DFT results

Calculations on Cr3MoW2 [#38] with revTPSS (remark: doubtful: it includes the strain energy of another functional's geometry) yield an energy of mixing from WCr2 and WMo2 in the I4/mmm structure of 42.03 meV/atom.